DFT results

We ran RPBE + a Boltzmann size-effect model on 211 MAX phase Ta2AlC (averaged over orientations, single crystal with fully diffuse surfaces) (remark: not checked against measurements; its bulk resistivity comes from a calculation that missed its lab check) and found that its square-wire resistivity at 295 K (5 nm wide) is 72.4 μΩ cm, its square-wire resistivity at 295 K (10 nm wide) is 48.1 μΩ cm, its square-wire resistivity at 295 K (20 nm wide) is 35.8 μΩ cm and its square-wire resistivity at 295 K (50 nm wide) is 28.7 μΩ cm.
We ran rev-vdW-DF2 on the reaction between surface-bound Al(CH3) and H that leaves Al and CH4 adsorbed on the (111) plane of molybdenum (remark: this method missed its lab check) and found that its activation barrier from the separately adsorbed reactants is 0.81 eV.
We ran transition-state theory with Eckart tunneling on ωB97M-V//ωB97X-D3(BJ) on the gas-phase abstraction Ru(PhEt)(chd) + CH3 → Ru(cyclo[C(CH2CH2)CHCHCHCHCH])(chd) + CH4 (PhEt: ethylbenzene, chd: 1,3-cyclohexadiene) (remark: not checked against measurements) and found that its log10 of the rate constant in cm³ molecule⁻¹ s⁻¹ (100 °C, high-pressure limit) is -20.1, its log10 of the rate constant in cm³ molecule⁻¹ s⁻¹ (200 °C, high-pressure limit) is -18.9, its log10 of the rate constant in cm³ molecule⁻¹ s⁻¹ (300 °C, high-pressure limit) is -18.0 and its log10 of the rate constant in cm³ molecule⁻¹ s⁻¹ (400 °C, high-pressure limit) is -17.3.
We ran hybrid DFT (HSE06) on Se_Mo point defect in 1L Janus MoSSe (2H), free-standing (remark: such sites, shapes and spins missed their lab check) and found that its net spin moment (charge +1) is 1 μB, its net spin moment (charge -1) is 1 μB and its net spin moment (charge -2) is 0.0 μB.